According to optB86b-vdW on r2SCAN geometries, vacancy-assisted Sc migration in RuSi (Pm-3m) (substitutional on the Ru site, paired with a Ru vacancy, chemical potentials limited by the elemental phases or spontaneous vacancy formation, competing compounds neglected) (remark: the same calculation in r2SCAN missed its lab check; may not be converged with the cell's size; an upper bound; diffusion in real samples may be far faster) has a Q with thermal equilibrium vacancies (Ru-rich limit) of 4.40 eV and a Q with thermal equilibrium vacancies (Si-rich limit) of 3.80 eV.
At the optB86b-vdW on r2SCAN geometries level, vacancy-assisted Zr migration in NiAl (Pm-3m) (Zr_Ni + V_Ni start, lowest-energy pair with Zr on the Al site, rich limits from the elemental phases or spontaneous vacancy formation, competing phases ignored) (remark: the same calculation in r2SCAN missed its lab check; an upper bound; diffusion in real samples may be far faster) shows a Q with thermal equilibrium vacancies (Ni-rich limit) of 3.24 eV and a Q with thermal equilibrium vacancies (Al-rich limit) of 2.17 eV.
At the RPBE on r2SCAN geometries level, vacancy-assisted vanadium migration in PtAl2 (Fm-3m) (substitutional on the Al site, paired with an Al vacancy, chemical potentials limited by the elemental phases or spontaneous vacancy formation, competing compounds neglected) (remark: the same calculation in r2SCAN missed its lab check; diffusion in real samples may be far faster) shows a Q with thermal equilibrium vacancies (Pt-rich limit) of 1.73 eV and a Q with thermal equilibrium vacancies (Al-rich limit) of 3.05 eV.
According to RPBE on r2SCAN geometries, Sn migration by the vacancy mechanism in Nb4N3 (I4/mmm) (on Nb's site, paired with a vacancy of Nb, rich limits set by the pure elements or spontaneous vacancies, ignoring other compounds) (remark: the same calculation in r2SCAN missed its lab check; diffusion in real samples may be far faster) has a Q with thermal equilibrium vacancies (Nb-rich limit) of 4.20 eV and a Q with thermal equilibrium vacancies (N-rich limit) of 2.83 eV.